Simulation summary

Zn4Cu3Ir (Pmma)
functional: DFT-r2SCAN
ρλ along the worst axis: 16.4 ×10⁻¹⁶ Ω m²

Nb2BN (Cmcm)
functional: DFT-r2SCAN
ρλ along the worst axis: 28.3 ×10⁻¹⁶ Ω m²

V2Sr3O6 (P-1)
functional: r2SCAN+U
electron DOS effective mass: 11 mₑ
effective DOS Nc (T = 300 K): 8.7e+20 per cm³
separation between the lowest conduction band and the next one of the same spin: 0.00 eV
effective hole mass: 6.7 mₑ
hole DOS mass mdh: 6.4 mₑ
hole effective density of states (Nv) at 300 K: 4e+20 per cm³

HfAg2BaF8 (P2/m)
functional: DFT-r2SCAN
m*h,b: 3.2 mₑ
out-of-plane hole effective mass (⊥ ab): 16 mₑ

Zr6As2N (C2/m)
functional: DFT-r2SCAN
mean net atomic charge of Zr from Bader analysis: 0.95 e
mean net atomic charge of As from Bader analysis: -1.88 e
mean net atomic charge of N from Bader analysis: -1.94 e

Zn3Pt2 (C2/m)
functional: DFT-r2SCAN
heat of formation: -0.50 eV per atom

SnAuLa2 (Amm2)
functional: DFT-r2SCAN
interband contribution to ε2 at 0.5 eV: 35
interband contribution to ε2 at 0.75 eV: 20
interband contribution to ε2 at 1 eV: 20
interband contribution to ε2 at 1.25 eV: 27
interband contribution to ε2 at 1.5 eV: 22
interband contribution to ε2 at 2 eV: 17

SnCa5S6 (C2/m)
functional: DFT-r2SCAN
calculated minimum direct band gap with spin-orbit coupling: 2.46 eV

GaCuLa4 (P2_1/m)
functional: DFT-r2SCAN
unscreened Drude plasma energy: 2.37 eV
smallest principal value of unscreened ħω_p: 2.31 eV
ħω of the lowest plasmon: 10.98 eV
localised surface plasmon Q factor (−ε1/ε2) for 633 nm light: 0.41
solar absorptivity of the opaque material: 35 %
light transmittance τv of a 10 nm layer: 21 %

Tl3Lu5 (P6_3/mcm)
functional: DFT-r2SCAN
unscreened Drude plasma energy: 1.95 eV
ħω of the lowest plasmon: 13.15 eV
solar absorptivity of the opaque material: 46 %
light transmittance τv of a 10 nm layer: 26 %
width of the photon-energy range with hyperbolic dispersion: 0.00 eV
average interband ε₂ between 800 and 2500 nm: 31

BaIr4In2Sn4 (I-42m)
functional: DFT-HSE06
calculated min. direct gap: 0.58 eV
calculated E_gap with SO coupling: 0.16 eV
calculated minimum direct band gap with spin-orbit coupling: 0.42 eV

CrMnAgCl6 (P-31c)
functional: r2SCAN+U
spin splitting between the valence band edges: 0.40 eV
onset of opposite-spin states above the bottom of the conduction band: 1.22 eV